First-principles data

tetragonal ordered Hf0.5Zr0.5O2 (space group P-4m2), at p = 2 GPa by r²SCAN (remark: doubtful) => directionally averaged hole effective mass (harmonic mean) 1.614 m₀
rock-salt vanadium(III) nitride (space group Fm-3m) by GGA-PBE => density of states within about 0.2 eV of the Fermi energy 0.850 states/eV per atom
YInTe2Cl2, sheet by GGA-PBE => directionally averaged hole effective mass (harmonic mean) 0.726 m₀
cuprostibite (dicopper antimonide) by r2SCAN+SOC => density of states within about 0.2 eV of the Fermi energy 0.270 states/eV per atom
monoclinic GeSiS2Se2 (space group C2) by LDA (remark: doubtful) => directionally averaged hole effective mass (harmonic mean) 1.005 m₀
monoclinic VSnS4 (space group P2/m), under uniaxial strain of +1.6% in the [001] direction by LDA => density of states within about 0.2 eV of the Fermi energy 0.534 states/eV per atom, spin polarization near the Fermi level 23.02 %, largest atomic spin magnetic moment 0.448 Bohr magnetons, elastic strain energy 2.113 meV atom⁻¹, uniaxial normal stress (compression negative) 2.142 GPa
SnSiO4 (space group F-43m) by GGA-PBEsol => calculated band gap 2.9 eV
AlN (aluminium nitride), under uniaxial strain of -0.8% in the [11-20] direction by r2SCAN+D3(BJ) => electron band mass 0.31 m₀
rhombohedral ZnGeN2 (zinc germanium dinitride) (space group R3m) by revPBE => formation energy from the elements 0.1 eV/atom
Si3CGe2 (space group Imm2), +2% uniaxial strain along [010] by PW91 => density of states within about 0.2 eV of the Fermi energy 0.085 states/eV per atom
cubic Fe3GaN (space group Pm-3m) by PET-OMat-S (machine-learned potential) => compression modulus 142 GPa
orthorhombic AuBiCl4 (space group Cmmm) by rev-vdW-DF2 => electron band mass 0.44 m₀